Ca2AsH [P4/nmm, No. 129], (100) slab, 8.7 Å thin film by PBEsol+D4+SOC => valence band maximum below the vacuum level 2.9 eV
scheelite ScVO4, (101) slab, 13.2 Å thin film by HISS => valence band maximum below the vacuum level 8.2 eV
BeAg2SnS4 [I-4, No. 82], (100) slab, 11.3 Å thin film by DFT-r2SCAN => valence band maximum below the vacuum level 5.7 eV
pyrite-type PbO2, (110) slab, 7.6 Å thin film by DFT-HSE06 => valence band maximum below the vacuum level 8.0 eV